{"compound": "methylated a-SiO2 representing SiOCH, with surface densities of 2.8 nm⁻² for Si-CH3 and 1.4 nm⁻² for OH", "system": "phenylphosphonic acid adsorbed, simulation cell cross-section 1.45 nm²", "method": "transition-state theory on HSE06-D3(BJ)//r²SCAN+rVV10", "remark": "not checked against measurements; one patch of a glass that a learned potential made; the slab may have a lower form", "Arrhenius E_des for intact molecular desorption at 250 °C [eV]": 1.46, "base-10 logarithm of the rate constant for desorption of the intact molecule in s⁻¹ at 150 °C": 1.9, "base-10 logarithm of the rate constant for desorption of the intact molecule in s⁻¹ at 250 °C": 5.2, "base-10 logarithm of the rate constant for desorption of the intact molecule in s⁻¹ at 350 °C": 7.4, "base-10 logarithm of the rate constant for desorption of the intact molecule in s⁻¹ at 450 °C": 9.0}
{"compound": "bare Co(0001)", "system": "bis(ethylcyclopentadienyl)ruthenium adsorbed on a full inhibitor layer of bis(dimethylamino)dimethylsilane (bound by SiMe2(NMe2)2 → SiC6H17N2* + ½ H2; 0.7 per nm²), 1.47 nm² cell", "method": "transition-state theory on rev-vdW-DF2//r²SCAN+rVV10", "remark": "not checked against measurements; the inhibitors move aside, over an unknown barrier; with estimated vibrations", "Arrhenius E_des for intact molecular desorption at 250 °C [eV]": 0.63, "base-10 logarithm of the rate constant for desorption of the intact molecule in s⁻¹ at 150 °C": 10.6, "base-10 logarithm of the rate constant for desorption of the intact molecule in s⁻¹ at 250 °C": 12.1, "base-10 logarithm of the rate constant for desorption of the intact molecule in s⁻¹ at 350 °C": 13.1}
{"compound": "amorphous Al2O3 with 7.2 OH per nm²", "system": "H2O adsorbed on a full inhibitor layer of ethanol (bound by EtOH + OH* → C2H5O* + H2O; 5.4 per nm²), 1.11 nm² cell", "method": "transition-state theory on optB88-vdW//r²SCAN+rVV10", "remark": "r2SCAN+rVV10 missed its lab check on layers' densities and losses; one patch of a glass that a learned potential made; the reference surface relaxed to a lower form; the slab has a lower form", "Arrhenius E_des for intact molecular desorption at 250 °C [eV]": 0.73, "base-10 logarithm of the rate constant for desorption of the intact molecule in s⁻¹ at 150 °C": 7.4, "base-10 logarithm of the rate constant for desorption of the intact molecule in s⁻¹ at 250 °C": 9.1, "base-10 logarithm of the rate constant for desorption of the intact molecule in s⁻¹ at 350 °C": 10.2, "base-10 logarithm of the rate constant for desorption of the intact molecule in s⁻¹ at 450 °C": 11.0}
{"compound": "bare Ru(0001)", "system": "tetrakis(tert-butoxo)hafnium adsorbed on a full inhibitor layer of acetylacetone (enol) (bound by Hacac → C5H7O2* + ½ H2; 2.5 per nm²), less one molecule per cell,, 1.57 nm² cell", "method": "transition-state theory on r²SCAN+rVV10", "remark": "not checked against measurements; with estimated vibrations", "Arrhenius E_des for intact molecular desorption at 250 °C [eV]": 1.18, "log10 of the prefactor of molecular desorption in s⁻¹ at 250 °C": 20.8, "base-10 logarithm of the rate constant for desorption of the intact molecule in s⁻¹ at 150 °C": 6.8, "base-10 logarithm of the rate constant for desorption of the intact molecule in s⁻¹ at 250 °C": 9.5, "base-10 logarithm of the rate constant for desorption of the intact molecule in s⁻¹ at 350 °C": 11.3}
{"compound": "β-Si3N4(0001) with mixed OH/NH termination (6.0 and 6.0 groups per nm², respectively)", "system": "bis(cyclopentadienyl)ruthenium adsorbed, simulation cell cross-section 1.50 nm²", "method": "transition-state theory on HSE06-D3(BJ)//r²SCAN+rVV10", "remark": "not checked against measurements; the slab has a lower form", "Arrhenius E_des for intact molecular desorption at 250 °C [eV]": 0.59, "base-10 logarithm of the rate constant for desorption of the intact molecule in s⁻¹ at 150 °C": 9.7, "base-10 logarithm of the rate constant for desorption of the intact molecule in s⁻¹ at 250 °C": 11.0, "base-10 logarithm of the rate constant for desorption of the intact molecule in s⁻¹ at 350 °C": 11.9, "base-10 logarithm of the rate constant for desorption of the intact molecule in s⁻¹ at 450 °C": 12.6}
{"compound": "clean copper (111) surface", "system": "MoCl5 adsorbed on a full inhibitor layer of pyridine (bound by pyridine → C5H4N* + ½ H2; 4.7 per nm²), less one molecule per cell,, simulation cell cross-section 1.48 nm²", "method": "transition-state theory on optB88-vdW//r²SCAN+rVV10", "remark": "not checked against measurements; with estimated vibrations", "Arrhenius E_des for intact molecular desorption at 400 °C [eV]": 2.83, "base-10 logarithm of the rate constant for desorption of the intact molecule in s⁻¹ at 250 °C": -9.6, "base-10 logarithm of the rate constant for desorption of the intact molecule in s⁻¹ at 400 °C": -3.5, "base-10 logarithm of the rate constant for desorption of the intact molecule in s⁻¹ at 550 °C": 0.4}
{"compound": "amorphous HfO2 with 6.7×10¹⁴ OH/cm²", "system": "methoxo(methyl)bis(methylcyclopentadienyl)hafnium adsorbed on a full inhibitor layer of aniline (bound by aniline + OH* → C6H6N* + H2O; 4.2 per nm²), simulation cell cross-section 1.19 nm²", "method": "transition-state theory on ωB97M-V//r²SCAN+rVV10", "remark": "not checked against measurements; one patch of a glass that a learned potential made; with estimated vibrations", "Arrhenius E_des for intact molecular desorption at 250 °C [eV]": 0.83, "base-10 logarithm of the rate constant for desorption of the intact molecule in s⁻¹ at 150 °C": 8.9, "base-10 logarithm of the rate constant for desorption of the intact molecule in s⁻¹ at 250 °C": 10.8, "base-10 logarithm of the rate constant for desorption of the intact molecule in s⁻¹ at 350 °C": 12.1}
{"compound": "amorphous Ta2O5 with 4.7×10¹⁴ OH/cm²", "system": "MoCl5 adsorbed on a full inhibitor layer of aniline (bound by aniline + OH* → C6H6N* + H2O; 3.9 per nm²), less one molecule per cell,, simulation cell cross-section 1.27 nm²", "method": "transition-state theory on HSE06-D3(BJ)//r²SCAN+rVV10", "remark": "not checked against measurements; one patch of a glass that a learned potential made; the adsorbed precursor is ionized, so this holds only at about one per cell; the slab has a lower form; with estimated vibrations", "Arrhenius E_des for intact molecular desorption at 400 °C [eV]": 1.15, "base-10 logarithm of the rate constant for desorption of the intact molecule in s⁻¹ at 250 °C": 5.4, "base-10 logarithm of the rate constant for desorption of the intact molecule in s⁻¹ at 400 °C": 7.9, "base-10 logarithm of the rate constant for desorption of the intact molecule in s⁻¹ at 550 °C": 9.5}
{"compound": "clean molybdenum (110) surface", "system": "bis(tert-butylimido)bis(dimethylamido)molybdenum adsorbed on a full inhibitor layer of bis(dimethylamino)dimethylsilane (bound by SiMe2(NMe2)2 → SiC6H17N2* + ½ H2; 2.0 per nm²), less one molecule per cell,, simulation cell cross-section 1.54 nm²", "method": "transition-state theory on rev-vdW-DF2//r²SCAN+rVV10", "remark": "not checked against measurements; the inhibitors move aside, over an unknown barrier; with estimated vibrations", "Arrhenius E_des for intact molecular desorption at 250 °C [eV]": 1.19, "base-10 logarithm of the rate constant for desorption of the intact molecule in s⁻¹ at 150 °C": 9.1, "base-10 logarithm of the rate constant for desorption of the intact molecule in s⁻¹ at 250 °C": 11.8}
{"compound": "hydroxylated m-ZrO2(-111) slab carrying 4.5 bridging OH per nm²", "system": "bis(ethylcyclopentadienyl)ruthenium adsorbed on a full inhibitor layer of aniline (bound by aniline + OH* → C6H6N* + H2O; 2.3 per nm²), simulation cell cross-section 1.33 nm²", "method": "transition-state theory on optB88-vdW//r²SCAN+rVV10", "remark": "not checked against measurements; with estimated vibrations", "Arrhenius E_des for intact molecular desorption at 250 °C [eV]": 1.10, "base-10 logarithm of the rate constant for desorption of the intact molecule in s⁻¹ at 150 °C": 5.2, "base-10 logarithm of the rate constant for desorption of the intact molecule in s⁻¹ at 250 °C": 7.7, "base-10 logarithm of the rate constant for desorption of the intact molecule in s⁻¹ at 350 °C": 9.4}
{"compound": "clean tungsten (110) surface", "system": "(cyclopentadienyl)tris(dimethylamido)hafnium adsorbed on a full inhibitor layer of trimethoxy(phenyl)silane (bound by SiPh(OMe)3 → SiC9H13O3* + ½ H2; 1.3 per nm²), less one molecule per cell,, simulation cell cross-section 1.48 nm²", "method": "transition-state theory on r²SCAN+rVV10", "remark": "not checked against measurements; with estimated vibrations", "Arrhenius E_des for intact molecular desorption at 250 °C [eV]": 1.89, "log10 of the prefactor of molecular desorption in s⁻¹ at 250 °C": 24.0, "base-10 logarithm of the rate constant for desorption of the intact molecule in s⁻¹ at 150 °C": 1.5, "base-10 logarithm of the rate constant for desorption of the intact molecule in s⁻¹ at 250 °C": 5.8, "base-10 logarithm of the rate constant for desorption of the intact molecule in s⁻¹ at 350 °C": 8.7}
{"compound": "AlN(0001) with three NH2 and one NH3 per four surface Al atoms", "system": "butanal adsorbed, simulation cell cross-section 1.00 nm²", "method": "transition-state theory on r²SCAN+rVV10", "remark": "not checked against measurements; a lower, reacted state exists; the polar slab has an unscreened field", "Arrhenius E_des for intact molecular desorption at 250 °C [eV]": 0.39, "log10 of the prefactor of molecular desorption in s⁻¹ at 250 °C": 16.5, "base-10 logarithm of the rate constant for desorption of the intact molecule in s⁻¹ at 150 °C": 11.7, "base-10 logarithm of the rate constant for desorption of the intact molecule in s⁻¹ at 250 °C": 12.7}
{"compound": "amorphous TiO2 with 4.1×10¹⁴ OH/cm²", "system": "H2 adsorbed on a full inhibitor layer of ethanol (bound by EtOH + OH* → C2H5O* + H2O; 4.1 per nm²), simulation cell cross-section 1.46 nm²", "method": "transition-state theory on ωB97M-V//r²SCAN+rVV10", "remark": "r2SCAN+rVV10 missed its lab check on layers' densities and losses; one patch of a glass that a learned potential made", "Arrhenius E_des for intact molecular desorption at 250 °C [eV]": 0.02, "base-10 logarithm of the rate constant for desorption of the intact molecule in s⁻¹ at 150 °C": 12.5, "base-10 logarithm of the rate constant for desorption of the intact molecule in s⁻¹ at 250 °C": 12.5, "base-10 logarithm of the rate constant for desorption of the intact molecule in s⁻¹ at 350 °C": 12.5, "base-10 logarithm of the rate constant for desorption of the intact molecule in s⁻¹ at 450 °C": 12.5}
{"compound": "bare C54-phase TiSi2(001)", "system": "HfCl4 adsorbed on a full inhibitor layer of acetic acid (bound by AcOH → C2H3O2* + H*; 3.2 per nm²), less one molecule per cell,, simulation cell cross-section 1.57 nm²", "method": "transition-state theory on rev-vdW-DF2//r²SCAN+rVV10", "remark": "not checked against measurements; the slab has a lower form; with estimated vibrations", "Arrhenius E_des for intact molecular desorption at 250 °C [eV]": 2.07, "base-10 logarithm of the rate constant for desorption of the intact molecule in s⁻¹ at 150 °C": -7.1, "base-10 logarithm of the rate constant for desorption of the intact molecule in s⁻¹ at 250 °C": -2.3, "base-10 logarithm of the rate constant for desorption of the intact molecule in s⁻¹ at 350 °C": 0.9}
{"compound": "clean TiN(100)", "system": "MoOF4 adsorbed on a full inhibitor layer of bis(dimethylamino)dimethylsilane (bound by SiMe2(NMe2)2 → SiC4H12N* + C2H6N*; 1.1 per nm²), simulation cell cross-section 1.78 nm²", "method": "transition-state theory on r²SCAN+rVV10", "remark": "not checked against measurements; its electronic state is in doubt; with estimated vibrations", "Arrhenius E_des for intact molecular desorption at 400 °C [eV]": 4.94, "log10 of the prefactor of molecular desorption in s⁻¹ at 400 °C": 18.4, "base-10 logarithm of the rate constant for desorption of the intact molecule in s⁻¹ at 250 °C": -29.2, "base-10 logarithm of the rate constant for desorption of the intact molecule in s⁻¹ at 400 °C": -18.6, "base-10 logarithm of the rate constant for desorption of the intact molecule in s⁻¹ at 550 °C": -11.8}
{"compound": "Si(100)-(2×1):Cl with one Cl per dimer atom", "system": "SiH4 adsorbed, simulation cell cross-section 1.18 nm²", "method": "transition-state theory on rev-vdW-DF2//r²SCAN+rVV10", "remark": "not checked against measurements", "Arrhenius E_des for intact molecular desorption at 250 °C [eV]": 0.02, "base-10 logarithm of the rate constant for desorption of the intact molecule in s⁻¹ at 150 °C": 12.8, "base-10 logarithm of the rate constant for desorption of the intact molecule in s⁻¹ at 250 °C": 12.8, "base-10 logarithm of the rate constant for desorption of the intact molecule in s⁻¹ at 350 °C": 12.8, "base-10 logarithm of the rate constant for desorption of the intact molecule in s⁻¹ at 450 °C": 12.8}